Calculated properties

Crystal	Method	Shortest interatomic distance across the interface [Å]	Interface dipole [eV]
Fm-3m Au(110) on Imma NiFe2O4(100) [spinel (110)]	r2SCAN+rVV10	2.20	-0.317
orthorhombic SrSn (010)/cubic SrO (100) junction	r2SCAN+rVV10	2.56	1.23
hexagonal Ta2GaC (0001)/scheelite-type CaZnF4 (101) junction	r2SCAN+rVV10	2.05	1.26
orthorhombic Ir2Si (010)/cubic ZnS (110) junction	r2SCAN+rVV10	2.36	0.0333
P63/mmc Ti(0001) on I-42d CuAlSe2(103)	r2SCAN+rVV10	2.50	0.269
Fm-3m Au(110) on I-42d CdSiAs2(101)	r2SCAN+rVV10	2.32	0.377
tetragonal Mo2N (101)/cubic CdF2 (111) junction	r2SCAN+rVV10	2.07	-0.815
fcc Cu (111)/tetragonal PbF4 (001) junction	r2SCAN+rVV10	1.96	-3.33
hexagonal LaZn5 (11-21)/hexagonal BaAgSb (10-10) junction	r2SCAN+rVV10	2.66	0.0253
trigonal PtSe2 (0001)/antifluorite K2Te (111) junction	r2SCAN+rVV10	3.18	1.43
cubic PrH2 (110)/hexagonal GaN (11-20) junction	r2SCAN+rVV10	1.76	-2.43
cubic PrB6 (111)/trigonal La2O3 (0001) junction	r2SCAN+rVV10	1.51	1.15